Ni8In4MoTe8 (space group P63/mmc), (0001) surface; DFT-r2SCAN (remark: on (0001), next to Mo); barrier to splitting gaseous CH4 in r2SCAN: 0.42 eV; barrier to splitting adsorbed CH4 in r2SCAN: 0.86 eV; transition-state energy for splitting CH4 in r2SCAN: 0.42 eV; energy of CH4's fragments side by side in r2SCAN: -0.01 eV
Al₂MgSiN₄(0 1 0) slab (space group Pmn2₁, No. 31); DFT-r2SCAN (remark: on (010), C next to Mg, H to Mg and N); barrier to splitting gaseous CH4 in r2SCAN: 0.30 eV; barrier to splitting adsorbed CH4 in r2SCAN: 0.51 eV; transition-state energy for splitting CH4 in r2SCAN: 0.30 eV
La2Ru (space group Pnma), (001) surface; DFT-r2SCAN (remark: on (001), C next to La, H to La and Ru); barrier to splitting gaseous CH4 in r2SCAN: 0.74 eV; barrier to splitting adsorbed CH4 in r2SCAN: 0.85 eV; transition-state energy for splitting CH4 in r2SCAN: 0.74 eV; energy of CH4's fragments side by side in r2SCAN: -0.41 eV
Ti₅Si₃B(0001) slab (space group P6₃/mcm, No. 193); DFT-r2SCAN (remark: on the Ti side of (0001), next to Ti); barrier to splitting gaseous CH4 in r2SCAN: 0.16 eV; barrier to splitting adsorbed CH4 in r2SCAN: 0.51 eV; transition-state energy for splitting CH4 in r2SCAN: 0.16 eV; energy of CH4's fragments side by side in r2SCAN: -0.77 eV
TiNi5Pt5ZnAl8 (space group I-4), (120) surface; DFT-r2SCAN (remark: on (120), C next to Ti, H to Ni and Ti); barrier to splitting gaseous CH4 in r2SCAN: 0.49 eV; barrier to splitting adsorbed CH4 in r2SCAN: 0.78 eV; transition-state energy for splitting CH4 in r2SCAN: 0.49 eV; energy of CH4's fragments side by side in r2SCAN: 0.05 eV
Sc5Ge3 (space group P63/mcm), (10-10) surface; DFT-r2SCAN (remark: on the Sc side of (10−10), next to Sc); barrier to splitting gaseous CH4 in r2SCAN: 0.10 eV; barrier to splitting adsorbed CH4 in r2SCAN: 0.34 eV; transition-state energy for splitting CH4 in r2SCAN: 0.10 eV; energy of CH4's fragments side by side in r2SCAN: -1.70 eV
strontium oxide SrO (space group P-3m1, No. 164), (11-222) facet; DFT-r2SCAN (remark: on (1 1 −2 22), C next to Sr, H to O and Sr); barrier to splitting gaseous CH4 in r2SCAN: 0.32 eV; barrier to splitting adsorbed CH4 in r2SCAN: 0.53 eV; transition-state energy for splitting CH4 in r2SCAN: 0.32 eV
Ni3PtSi4 (space group P21/m), (012) surface; DFT-r2SCAN (remark: on (012), C next to Si, H to Pt and Si); barrier to splitting gaseous CH4 in r2SCAN: 1.11 eV; transition-state energy for splitting CH4 in r2SCAN: 1.11 eV
intermetallic Ni₁₃OsZn₆Ga₄(0 0 1) slab (space group P1, No. 1); DFT-r2SCAN (remark: on the Ni3OsZnGa3 side of (001), next to Os); barrier to splitting gaseous CH4 in r2SCAN: 0.49 eV; transition-state energy for splitting CH4 in r2SCAN: 0.49 eV
lanthanum ruthenium germanide LaRuGe (space group P4/nmm, No. 129), (0 0 1) facet; DFT-r2SCAN (remark: on (001), C next to La, H to Ge and La); barrier to splitting gaseous CH4 in r2SCAN: 1.3 eV; barrier to splitting adsorbed CH4 in r2SCAN: 1.41 eV; transition-state energy for splitting CH4 in r2SCAN: 1.30 eV
Al₈ZnPt₅Ni₅Hf(1 2 0) slab (space group I-4, No. 82); DFT-r2SCAN (remark: on (120), C next to Hf, H to Hf and Ni); barrier to splitting gaseous CH4 in r2SCAN: 0.47 eV; barrier to splitting adsorbed CH4 in r2SCAN: 0.83 eV; transition-state energy for splitting CH4 in r2SCAN: 0.47 eV; energy of CH4's fragments side by side in r2SCAN: -0.13 eV
intermetallic Pt₂Be₂Zn(2 1 0) slab (space group P4/mbm, No. 127); DFT-r2SCAN (remark: on (210), C next to Be, H to Be and Pt); barrier to splitting gaseous CH4 in r2SCAN: 1.06 eV; barrier to splitting adsorbed CH4 in r2SCAN: 1.14 eV; transition-state energy for splitting CH4 in r2SCAN: 1.06 eV
titanium niobium aluminum silicide Ti₂Nb₃Al₂Si₂ (space group Pnma, No. 62), (1 0 1) facet; DFT-r2SCAN (remark: on (101), next to Nb and Ti); barrier to splitting gaseous CH4 in r2SCAN: 0.18 eV; barrier to splitting adsorbed CH4 in r2SCAN: 0.50 eV; transition-state energy for splitting CH4 in r2SCAN: 0.18 eV
intermetallic Sc₄Ru₃Ga(1 0 0) slab (space group Im-3m, No. 229); DFT-r2SCAN (remark: on (100), C next to Sc, H to Ru and Sc); barrier to splitting gaseous CH4 in r2SCAN: 0.82 eV; barrier to splitting adsorbed CH4 in r2SCAN: 0.97 eV; transition-state energy for splitting CH4 in r2SCAN: 0.82 eV; energy of CH4's fragments side by side in r2SCAN: -0.08 eV
intermetallic IrPt₄Cu₉Ga₂(0 4 1) slab (space group Cmmm, No. 65); DFT-r2SCAN (remark: on (041), next to Ir); barrier to splitting gaseous CH4 in r2SCAN: 0.27 eV; barrier to splitting adsorbed CH4 in r2SCAN: 0.35 eV; transition-state energy for splitting CH4 in r2SCAN: 0.27 eV
intermetallic PaNiRhGa₂(1 1 2) slab (space group P4/nmm, No. 129); DFT-r2SCAN (remark: on (112), C next to Pa, H to Pa and Rh); barrier to splitting gaseous CH4 in r2SCAN: 0.52 eV; barrier to splitting adsorbed CH4 in r2SCAN: 0.81 eV; transition-state energy for splitting CH4 in r2SCAN: 0.52 eV; energy of CH4's fragments side by side in r2SCAN: -0.21 eV